Computed values

amorphous mixed oxide of indium, gallium and zinc in the atomic proportions 1:3:6, O atom (bonded to 2 Ga and 1 Zn; 3.76 Å from the defect) at interstitial H (charge -1; as a hydroxyl; nearest metals Ga at 2.5 Å, Zn at 2.7 Å, Ga at 2.8 Å, Zn at 2.9 Å and In at 2.9 Å)
functional: HSE06 on r²SCAN geometries
remark: such values missed their lab check; a learned potential made the glass; metals trap two of the electrons, and in HSE06 such forms are almost never as stable as charge +1; includes a lasting rearrangement of the glass; the sign means little, as η is near 1
¹⁷O C_Q: 5.31 MHz

c-silicon, vanadium at an interstitial site paired with a substitutional Au atom, charge -1, spin 3/2, about C3v symmetry, nucleus: Au with 4 Si at 2.31 to 2.46 Å and 1 V at 2.61 Å, part of the defect, 2.61 Å from the atom with the most spin
functional: r²SCAN on HSE06 geometries
remark: transition-metal guests' couplings missed their lab check; sensitive to the k-mesh
isotropic part of the ¹⁹⁷Au hyperfine tensor: 22.9 MHz
¹⁹⁷Au anisotropic hyperfine coupling b (A∥ = a + 2b): 1.47 MHz